Simulation summary

Calculations on D019 Co3Pt (P63/mmc) with DFT-PBEsol yield a density ρ of 13.21 g/cc and an electronic DOS g(EF) of 0.61 per eV per atom.
Calculations on LuScNi2P2 (Pmn21) with DFT-r2SCAN yield a net magnetic moment μ of 0.0 μB/atom.
With DFT-r2SCAN, we obtain for Na2Fe5O7 (C2) a density ρ of 4.18 g/cc, a formation energy ΔEcp relative to the most competing phases of 103 meV atom⁻¹ and a cohesive energy of 4.78 eV atom⁻¹.
Calculations on BaWO4 (P4/nbm) with PBE0 yield a formation energy per atom of -2.7 eV atom⁻¹. In experiments on BaWO4 (I41/a), the formation enthalpy is -407.7 kcal/mol (298 K).